First-principles data

crystal & symmetry & system & functional & remark & (V_alloy − V_host) per B atom [Å3] \\
\hline
indium(III) phosphide & F-43m & ordered substitutional alloy with B occupying 1/8 of the In sites, neutral In7BP8 cell of symmetry F-43m & DFT (r2SCAN) & good to about 1 Å³ & -32.6 \\